First-principles data

At the r2SCAN+D3(BJ) level, SbAs3 (Fdd2) shows an average volume per atom of 23.6 Å³ per atom.
At the r2SCAN level, NbC (P63/mmc) shows an electronic density of states near the Fermi level (within about 0.4 eV) of 0.371 states/eV per atom.
At the r2SCAN+D3(BJ) level, a (110)-oriented MgZrZn2 surface (Fm-3m) (20.7 Å film) shows an electronic density of states near the Fermi level (within about 0.2 eV) of 0.378 states/eV per atom.
At the PET-OMat-S (machine-learned potential) level, Mn2Hf2ZrS8 (C2) shows a shear sound speed (polycrystalline) of 2.208 km s⁻¹ and a Debye temperature (elastic) of 264.2 K.
According to r2SCAN, Zr4Co7Ge3Si3 (R3m) has an electronic density of states near the Fermi level (within about 0.4 eV) of 0.497 states/eV per atom.
According to rVV10, Co at the Mo position in ε-molybdic anhydride (1 in 8) has a ΔE_sub of 7.33 eV.
According to r2SCAN+SOC, a (0001)-oriented Pd3AuBi6Sb2 surface (R-3) (7.9 Å film) (remark: doubtful: it includes the strain energy of another functional's geometry) has a γ_surf of 0.42 J m-2.
According to r2SCAN+rVV10, a neutral H vacancy (site 3 of 4) in ZnN2H4Te (P2_1) (32-atom cell) (remark: doubtful: differences from other cells or methods may come from unequal k-meshes, smearings or other settings) has a maximum local spin moment of 0.267 Bohr magnetons.
According to AM05, ScMnAsO (P4/nmm) has an electronic density of states near the Fermi level (within about 0.4 eV) of 0.382 states/eV per atom, a spin polarization P close to the Fermi level of -23.08 % and a maximum local spin moment of 1.653 Bohr magnetons.
At the r2SCAN+rVV10+SOC level, SnPtS2Se2 (C2) shows a ΔEf of -0.19 eV/atom.
According to HSE06, a neutral Ti-on-Nb antisite in TiNbMo6 (P4/mmm) (32-atom cell) has an electronic density of states near the Fermi level (within about 0.4 eV) of 0.576 states/eV per atom.
At the PET-OMat-S (machine-learned potential) level, a neutral Ga vacancy (5-fold site) in Ba2AuGa3Ge4 (P-4m2) (40-atom cell, from the pure elements) shows a ΔEf of 0.88 eV.
According to vdW-DF, a (11-20)-oriented Hf2NiCu3Al2 surface (P3m1) (4.1 Å film) (remark: doubtful: it includes the strain energy of another functional's geometry) has a γ_surf of 1.75 J m-2.
According to r2SCAN, a neutral S vacancy (site 4 of 7) in Mg3Pb5S7Se (Cm) (48-atom cell) has an average outward relaxation of the first-neighbor shell around the defect of 0.302 angstrom and a maximum host-atom displacement Δr_max of 0.348 angstrom.
At the HSE06 level, H at the O position (site 1 of 6) in Y4Zr3O12 (P-1) (1 in 24) shows a lattice constant a of 6.310 angstrom, a cell parameter along the b axis of 6.351 angstrom, a c-axis length of 6.545 angstrom, a ⟨d⟩ from the doped site to its 3 NNs of 2.242 angstrom and a relative variation of the volume per atom of 0.038 %.
At the WC level, neutral interstitial Ru in Y2RuIn3 (P6_3/mmc) (36-atom cell, from the pure elements) (remark: doubtful: it includes the strain energy of another functional's geometry) shows a ΔEf of 1.82 eV.
According to MACE-MPA-0 (machine-learned potential), ordered Sc0.2In0.8N (I4/m) has a lowest optical-branch frequency at the BZ center (negative for an imaginary mode) of 119.8 cm-1.
At the PBEsol+SOC level, the (110) surface of Mn2FeGa (F-43m) (4.0 Å film) shows a γ_surf of 2.55 J m-2.
According to HSE06, a (101)-oriented PtTe surface (P4_2/mmc) (3.4 Å film) has a computed band gap Eg of 0.00 eV. Experimentally, bulk PtTe (orthorhombic) has a band gap of 0 eV (a metal, no gap).
According to HSE06, YMn3Ga4O12 (Im-3) (remark: not the ground state) has a VRH Poisson's ratio of 0.286, a polycrystalline longitudinal elastic wave velocity vl of 7.798 km s⁻¹, a shear sound speed (polycrystalline) of 4.272 km s⁻¹ and a Debye temperature (elastic) of 660.1 K.
At the HSE06 level, MgAlFe2Ni4C2 (I4/mmm) shows a computed band gap Eg of 0.00 eV.
According to PBEsol, the neutral F interstitial in Ge15C (P1) (32-atom cell) has an electronic density of states near the Fermi level (within about 0.4 eV) of 0.152 states/eV per atom.
At the HSE06 level, Ga at the Pt position (6-fold site) in LaPt4Ni (P-31m) (1 in 24) shows a ΔE_sub of -0.57 eV.
According to HSE06, a (110)-oriented Rb2TiBr4I2 surface (C2/m) (12.4 Å film) has a valence band maximum below the vacuum level of 6.56 eV.
According to r2SCAN, a (10-10)-oriented Nb2V3Fe surface (P6_3/mmc) (12.9 Å film) has a computed band gap Eg of 0.00 eV.
According to WC, a (11-20)-oriented BaHfAu2Ga2 surface (P-6m2) (4.4 Å film) has a workfunction of 3.25 eV.
At the r2SCANh level, S at the O position (site 2 of 2) in Mg5VO6 (C2/m) (1 in 18) shows a computed width of the largest electronic gap close to EF of 2.794 eV, a computed occupied-unoccupied gap of 2.794 eV, a total spin moment per cell of 9 Bohr magnetons and a maximum local spin moment of 2.407 Bohr magnetons.
At the LDA level, the (11-20) surface of InGa4AsSb4 (R3m) (8.6 Å film) shows a valence band maximum below the vacuum level of 4.76 eV.
At the HSE06 level, a (001)-oriented Mn2Pt6Ni surface (Fmmm) (17.4 Å film) (remark: not the ground state) shows an electronic density of states near the Fermi level (within about 0.2 eV) of 0.357 states/eV per atom, a spin polarization P close to the Fermi level of 0.71 % and a maximum local spin moment of 4.406 Bohr magnetons.
According to HSEsol, a (100)-oriented Hf2B3 surface (Cmcm) (3.4 Å film) has a computed band gap Eg of 0.00 eV.
According to HSE06, a (001)-oriented Pd8AuIn2 surface (Immm) (12.0 Å film) (remark: doubtful: it includes the strain energy of another functional's geometry) has a γ_surf of 1.43 J m-2.
At the r2SCAN+D3(BJ)-ATM level, Ti2Pd2Ag (P4/mbm) shows an average volume per atom of 16.2 Å³ per atom.